First-principles data

* Ni2Al3 [P-3m1], B bound to the Ni vacancy: r²SCAN+rVV10 on rescaled r²SCAN geometries (remark: not checked against measurements; the lowest interstitial has a host atom off its site, which may take a high barrier to reach; in the undisturbed crystal it would dissolve less, bind to vacancies more strongly and perhaps move faster) log₁₀(N_vac/N_host) for a trapped B fraction of 0.5 at T = 100 °C -17.8, log₁₀(N_vac/N_host) for a trapped B fraction of 0.5 at T = 400 °C -9.7, log₁₀(N_vac/N_host) for a trapped B fraction of 0.5 at T = 800 °C -6.0